Computed values

Task: estimate the r2SCAN meta-GGA result for AlFe₄Ti in F-43m.
Answer: calculated VBM–CBM gap 0.00 eV

Task: estimate the r2SCAN+U result for Co₄O₈Te in P-1.
Answer: density-of-states mass of conduction electrons 2.8 m0, effective density of states for electrons at T = 300 K 1.2e+20 cm^-3, energy offset of the next same-spin conduction band 0.03 eV, opposite-spin CB edge relative to the overall CB minimum 0.26 eV, hole mass 2.8 m0 and effective hole mass for density of states calculations 2.5 m0